Simulation summary

Compound & Symmetry & System & Theory & Remark & Result \\
\hline
Zn$_4$P$_6$ON$_{12}$ & I$\bar{4}$3m, cubic & zinc monovacancy & r2SCAN with HSE06 band edges & - & E$_{ZPL}$ (electron capture, initial charge -1) 3.12 eV; reorganisation energy λ for electron capture by a centre of charge -1 0.80 eV; average phonon energy ⟨ħω⟩ for electron trapping at a defect of charge -1 98 meV; Huang–Rhys factor (lower bound) for electron capture in the -1 charge state 8.2; classical barrier for nonradiative electron capture in the -1 charge state 1.67 eV; peak emission energy E$_{em}$ for electron capture at charge -1 (if radiative) 2.31 eV \\
NiSc$_7$Cl$_{12}$ & R$\bar{3}$, rhombohedral & (10$\bar{1}$0) surface, terminated by Cl over Cl, Cl, a half-occupied layer of Sc, ScCl, Cl, ScCl and NiSc & r2SCAN & - & perpendicular relaxation of the outermost chlorine atoms away from the slab's central plane -0.07 angstrom \\
kotoite (Mg$_3$(BO$_3$)$_2$) & - & lithium at the magnesium position, 2a site, fractional coordinates 0, 0, 0, growth limit where the defect forms most readily & r2SCAN with HSE06 band edges & further charges may be stable & formation energy (charge 0, Fermi level at VBM) 1.12 eV; formation energy (charge -1, Fermi level at VBM) 3.12 eV \\
Ca$_5$Si$_2$N$_6$ & C2/m, monoclinic & native nitrogen interstitial & r2SCAN with HSE06 band edges & further charges may be stable & spectral width of the emission at T = 300 K (e⁻ capture, initial q = 0) 0.68 eV \\
Na$_3$Ca$_2$BiO$_6$ & Fddd, orthorhombic & (001) surface, terminated by Na over CaO$_2$, from the bulk band edges & HSE06 & - & electron affinity χ 2.04 eV \\
La$_3$Cu$_3$Bi$_4$ & I$\bar{4}$3d, cubic & tin at the bismuth position & r2SCAN+rVV10 with HSE06 band edges & - & charge-state transition level (0/−) referenced to the VBM 0.10 eV; charge-state transition level (0/−) under the CBM 0.44 eV \\
Nd(SO$_4$)(OH) & P2$_1$/c, monoclinic & fluorine at the oxygen position, 4e Wyckoff site, (x, y, z) = (0.24, 0.59, 0.04) & DD-RSH-CAM & 4f levels left out & charge-state transition level (+/−) referenced to the VBM 6.38 eV; charge-state transition level (+/−) under the CBM 3.22 eV \\
SrGaTaO$_5$ & C2/c, monoclinic & silicon at the gallium position & r2SCAN with HSE06 band edges & further charges may be stable & ZPL for capture of a valence-band hole (initial charge state 0) 4.79 eV; relaxation energy for hole capture in charge state 0 0.82 eV; average phonon energy ⟨ħω⟩ for hole trapping at a defect of charge 0 90 meV; lower bound to the Huang-Rhys S factor for hole capture at a centre in charge state 0 9.1; classical nonradiative hole-trapping barrier (defect charge 0 before capture) 4.79 eV; emission peak energy for radiative hole capture in charge state 0 3.97 eV \\